DFT results

Bi1 La4 Se3 (I4/mmm, No. 139) | r²SCAN+rVV10 | interband contribution to ε_2 at 3 eV: 4.8 | interband contribution to ε_2 at 5 eV: 7.5
Mg3PdPt2 (P4/mmm) | r2SCAN | interband contribution to ε_2 at 0.5 eV: 14 | interband contribution to ε_2 at 0.75 eV: 22 | interband contribution to ε_2 at 1 eV: 25 | interband contribution to ε_2 at 1.25 eV: 23 | interband contribution to ε_2 at 1.5 eV: 19 | interband contribution to ε_2 at 2 eV: 13
Ca6 O8 Sb1 (Fm-3m, No. 225) | r2SCAN | interband contribution to ε_2 at 3 eV: 1.2 | interband contribution to ε_2 at 5 eV: 0.43
Ca1 In5 Ni1 (P4/mmm, No. 123) | r2SCAN | interband contribution to ε_2 at 0.5 eV: 63 | interband contribution to ε_2 at 0.75 eV: 53 | interband contribution to ε_2 at 1 eV: 53 | interband contribution to ε_2 at 1.25 eV: 44 | interband contribution to ε_2 at 1.5 eV: 34 | interband contribution to ε_2 at 2 eV: 25
Cu6 Hf1 Sc1 (Pmm2, No. 25) | r2SCAN | interband contribution to ε_2 at 3 eV: 13 | interband contribution to ε_2 at 5 eV: 11
Co3Ge (Fm-3m) | r2SCAN | interband contribution to ε_2 at 0.5 eV: 6.6 | interband contribution to ε_2 at 0.75 eV: 7.6 | interband contribution to ε_2 at 1 eV: 12 | interband contribution to ε_2 at 1.25 eV: 6.4 | interband contribution to ε_2 at 1.5 eV: 16 | interband contribution to ε_2 at 2 eV: 30
CaCu4Si3 (P4/mmm) | r2SCAN | interband contribution to ε_2 at 0.5 eV: 52 | interband contribution to ε_2 at 0.75 eV: 41 | interband contribution to ε_2 at 1 eV: 24 | interband contribution to ε_2 at 1.25 eV: 15 | interband contribution to ε_2 at 1.5 eV: 12 | interband contribution to ε_2 at 2 eV: 6.1
Ca6Si2Sb (Immm) | r2SCAN | interband contribution to ε_2 at 0.5 eV: 11 | interband contribution to ε_2 at 0.75 eV: 5.6 | interband contribution to ε_2 at 1 eV: 9.0 | interband contribution to ε_2 at 1.25 eV: 11 | interband contribution to ε_2 at 1.5 eV: 15 | interband contribution to ε_2 at 2 eV: 11